Task: estimate the r²SCAN+rVV10 result for a CrICl(001) slab [Pmmn, no. 59].
Answer: surface energy 0.11 J/m2

Task: estimate the r2SCAN meta-GGA result for a Ta3VP4(205) slab [Pmm2, no. 25] (remark: perhaps lowered by a distortion).
Answer: surface energy 2.44 J/m2